First-principles data

- triclinic CuS₄O₁₃ (space group No. 2): r2SCAN+U+rVV10 (remark: the magnetic order is undecided) largest site-resolved magnetic moment 0.79 μ_B, spontaneous magnetization 0.05 T, energetic preference for ferromagnetism over the lowest-lying alternative ordering 0.0 meV per magnetic atom
- trigonal FeCo₁₁ (space group No. 164): r²SCAN largest site-resolved magnetic moment 2.94 μ_B, spontaneous magnetization 2.03 T, magnitude of the spin polarisation P at the Fermi energy 57 %, energetic preference for ferromagnetism over the lowest-lying alternative ordering 125 meV per magnetic atom
- monoclinic Na₃Dy₄Cu₂₄PdO₃₂ (space group No. 8): r2SCAN+U (remark: 4f moments left out) largest site-resolved magnetic moment 0.61 μ_B, spontaneous magnetization 0.02 T, energetic preference for ferromagnetism over the lowest-lying alternative ordering -59 meV per magnetic atom
- orthorhombic Lu₂MnSi₄ (space group No. 38): r²SCAN largest site-resolved magnetic moment 1.68 μ_B, spontaneous magnetization 0.00 T, magnitude of the spin polarisation P at the Fermi energy 0.00 %, energetic preference for ferromagnetism over the lowest-lying alternative ordering -71 meV per magnetic atom
- Ga4Sn3Ta3S20 (space group P1): r²SCAN largest site-resolved magnetic moment 0.18 μ_B, spontaneous magnetization 0.00 T, energetic preference for ferromagnetism over the lowest-lying alternative ordering -3 meV per magnetic atom
- Ba16Cu7ThHfTe7O48 (space group Amm2): r2SCAN+U (remark: the magnetic order is undecided) largest site-resolved magnetic moment 0.72 μ_B, spontaneous magnetization 0.01 T, energetic preference for ferromagnetism over the lowest-lying alternative ordering -10 meV per magnetic atom
- trigonal Sr₃NiNb₂O₉ (space group No. 165): r2SCAN+U largest site-resolved magnetic moment 1.71 μ_B, spontaneous magnetization 0.00 T, energetic preference for ferromagnetism over the lowest-lying alternative ordering -2 meV per magnetic atom
- ZnW2O6 (space group Pmn21): r2SCAN+U largest site-resolved magnetic moment 0.41 μ_B, spontaneous magnetization 0.00 T, energetic preference for ferromagnetism over the lowest-lying alternative ordering -35 meV per magnetic atom
- tetragonal BaLa₂NiO₅ (space group No. 140): r²SCAN largest site-resolved magnetic moment 1.49 μ_B, spontaneous magnetization 0.00 T, energetic preference for ferromagnetism over the lowest-lying alternative ordering -1 meV per magnetic atom
- monoclinic Ti₄VC₂N₃ (space group No. 12): r²SCAN largest site-resolved magnetic moment 1.19 μ_B, spontaneous magnetization 0.00 T, magnitude of the spin polarisation P at the Fermi energy 0.00 %, energetic preference for ferromagnetism over the lowest-lying alternative ordering -63 meV per magnetic atom
- Sr2CaFeSi4O12 (space group C2): r²SCAN (remark: the magnetic order is undecided) largest site-resolved magnetic moment 3.47 μ_B, spontaneous magnetization 0.19 T, energetic preference for ferromagnetism over the lowest-lying alternative ordering -2 meV per magnetic atom
- tetragonal Mn₄VN₅ (space group No. 139): r²SCAN largest site-resolved magnetic moment 3.31 μ_B, spontaneous magnetization 0.00 T, magnitude of the spin polarisation P at the Fermi energy 0.00 %
- tetragonal Fe₅Sn₇ (space group No. 107): r²SCAN largest site-resolved magnetic moment 2.64 μ_B, spontaneous magnetization 0.00 T, magnitude of the spin polarisation P at the Fermi energy 0.00 %, energetic preference for ferromagnetism over the lowest-lying alternative ordering -10 meV per magnetic atom
- orthorhombic KNiO (space group No. 69): r²SCAN (remark: the magnetic order is undecided) largest site-resolved magnetic moment 0.88 μ_B, spontaneous magnetization 0.20 T
- triclinic PbMn₄O₇(SeO₃) (space group No. 1): r2SCAN+U+rVV10 (remark: the magnetic order is undecided) largest site-resolved magnetic moment 3.25 μ_B, spontaneous magnetization 0.11 T, energetic preference for ferromagnetism over the lowest-lying alternative ordering -21 meV per magnetic atom
- tetragonal Ba₃(O₂)₄ (space group No. 139): r²SCAN (remark: the magnetic order is undecided) largest site-resolved magnetic moment 0.31 μ_B, spontaneous magnetization 0.00 T, energetic preference for ferromagnetism over the lowest-lying alternative ordering -1 meV per magnetic atom
- trigonal Sr₃Ni₄ (space group No. 164): r2SCAN+rVV10 (remark: the magnetic order is undecided) largest site-resolved magnetic moment 0.39 μ_B, spontaneous magnetization 0.03 T, magnitude of the spin polarisation P at the Fermi energy 30 %, energetic preference for ferromagnetism over the lowest-lying alternative ordering -1 meV per magnetic atom
- ZrWCo4 (space group F-43m): r²SCAN largest site-resolved magnetic moment 1.62 μ_B, spontaneous magnetization 0.99 T, magnitude of the spin polarisation P at the Fermi energy 25 %, energetic preference for ferromagnetism over the lowest-lying alternative ordering 79 meV per magnetic atom
- rhombohedral Ac₂FeAlO₆ (space group No. 148): r2SCAN+U largest site-resolved magnetic moment 4.00 μ_B, spontaneous magnetization 0.00 T, energetic preference for ferromagnetism over the lowest-lying alternative ordering -15 meV per magnetic atom
- trigonal Gd₄Bi₂O₉ (space group No. 164): r²SCAN largest site-resolved magnetic moment 6.85 μ_B, energetic preference for ferromagnetism over the lowest-lying alternative ordering -4 meV per magnetic atom
- trigonal La₃DyNi₄ (space group No. 156): r²SCAN (remark: 4f moments left out) largest site-resolved magnetic moment 0.16 μ_B, spontaneous magnetization 0.00 T, magnitude of the spin polarisation P at the Fermi energy 1 %, energetic preference for ferromagnetism over the lowest-lying alternative ordering 8 meV per magnetic atom
- triclinic Ca₂Cu₆Pt₇AuO₂₄ (space group No. 2): r2SCAN+U (remark: the magnetic order is undecided) largest site-resolved magnetic moment 0.74 μ_B, magnitude of the spin polarisation P at the Fermi energy 84 %, energetic preference for ferromagnetism over the lowest-lying alternative ordering -2 meV per magnetic atom
- tetragonal Zr₂Co₃Sn₂ (space group No. 115): r²SCAN (remark: the magnetic order is undecided) largest site-resolved magnetic moment 1.48 μ_B, spontaneous magnetization 0.00 T, magnitude of the spin polarisation P at the Fermi energy 0.00 %, energetic preference for ferromagnetism over the lowest-lying alternative ordering -1 meV per magnetic atom
- rhombohedral Co₄Ge (space group No. 166): r²SCAN largest site-resolved magnetic moment 2.09 μ_B, spontaneous magnetization 1.33 T, magnitude of the spin polarisation P at the Fermi energy 50 %, energetic preference for ferromagnetism over the lowest-lying alternative ordering 81 meV per magnetic atom